Calculated properties

Compound, Space group, System, Functional, Remark, Result
wurtzite ZnO, P6_3mc, "substitutional antimony impurity at the zinc site, q = +2, S = 1/2, n_def = 1 × 10²⁰ cm⁻³, no scattering by free electrons or holes", PBEsol (partly with r²SCAN force constants) + T-matrix and Boltzmann transport, the same calculation in r2SCAN missed its lab check on dopants that give free carriers; the defect's scattering is probably a little low; leaves out scattering by the defect's spin or reorientation, "average phonon-defect relaxation rate 1/τ at 1.5 THz, force-constant change only 68 ns⁻¹; average phonon-defect relaxation rate 1/τ at 2 THz, force-constant change only 87 ns⁻¹; average phonon-defect relaxation rate 1/τ at 3 THz, force-constant change only 68 ns⁻¹; average phonon-defect relaxation rate 1/τ at 4 THz, force-constant change only 53 ns⁻¹"
Mg substituting for Al at the Σ5 (310)[001] symmetric tilt grain boundary in L12 Al3Sc, -, 0.95 solute atoms per nm², RPBE, not checked against measurements, "segregation energy relative to the equivalent site in bulk Al3Sc (negative if bound), most stable site -0.29 eV"